Calculated properties

Calculations on the band of the O-H stretch of hydrogen-bonded OH bonded to Si (the 2nd highest in wavenumber of 3 such; one mode per cell) at the reacting site after the step O-H* + Si(nPr)(OMe)3 → O-Si(nPr)(OMe)2* + MeOH on Q³ α-cristobalite SiO2(101) surface (4.9 SiOH nm⁻²) (1.6 nm² cell) with DFT (PBEsol) (remark: such values missed their lab check in r2SCAN+rVV10; the product may have lower forms) yield a harmonic frequency of 3327 cm-1. Calculations on the band of the bend of SiH bonded to three Si (4 modes per cell) at the reacting site before the step SiH3Cl(g) → SiH3* + Cl* (at two bonded surface atoms (bare Si and bare Si)) on otherwise H-covered Si(110) (1.3 nm² cell) with rev-vdW-DF2 yield a harmonic freq. (intensity-weighted avg.) of 606 cm-1.